Simulation summary

compound & system & theory & remark & intrinsic coercive field from max. dE/dP along the path, forward switching [MV/cm] & ideal coercive field from the steepest point of the switching energy profile, backward [MV/cm] \\
\hline
HfO2:La (Pca2₁, 6.25% cation-site substitution, 1.56% of O sites vacant for charge balance) & film orientation (001), biaxial strain -3%, one Hf30La2O63 SQS, switching path: uniform, polar ↔ spacer layer swap & r2SCAN+rVV10 & this method missed its lab check; real films switch at far lower fields & 15.2 & 8.5 \\